BaCoP (P4/nmm) was studied in r2SCAN+rVV10, where its magnetic moment equals 0.0 μB/atom. The (110) surface of Mn5O8 (C2/m) (ending in O over O and Mn, from the bulk band edges) was studied in HSE06, where its ionization potential (IP) equals 7.0 eV.